DD-r2SCAN run on 4H-SiC, complex of vanadium incorporated on the silicon sublattice and hydrogen in an interstitial position, at the h site of Si, total magnetic moment 2 μ_B for q = 0 and 1 μ_B for q = -1, metastable configuration for q = 0 finished: configuration coordinate displacement ΔQ for the 0/-1 transition = 2.98 amu^½ Å, max. atomic displacement, 0/-1 = 1.55 Å
HSE06 run on diamond cubic Si (space group Fd-3m), Pt on Si's site next to Te on Si's site, net spin 1 μB at charge +1 and 0 μB at charge 0 (remark: the spin is unsure) finished: configuration coordinate displacement ΔQ for the +1/0 transition = 3.02 amu^½ Å, max. atomic displacement, +1/0 = 0.15 Å